* fluorinated monoclinic HfO2(-111), with 18.3 F per nm², after adding 6.1 HF per nm², one impact of a neutral 50 eV Ar atom, 0° off-normal, 0 K slab, initial line of flight 1.12 Å from H (z = 2.2 Å) and 0.58 Å from O (z = 2.9 Å), depth z positive into the slab from the outermost host atom: r2SCAN molecular dynamics (remark: the total energy wasn't well conserved; one trajectory, not a mean) potential energy gained by the system at time 26 fs 1.00 eV, potential energy gained by the system at time 30.2 fs 4.95 eV, potential energy gained by the system at time 44.6 fs 16.33 eV, potential energy gained by the system at time 51.6 fs 18.30 eV, potential energy gained by the system at time 109.9 fs 27.91 eV, potential energy gained by the system at time 220.5 fs 19.20 eV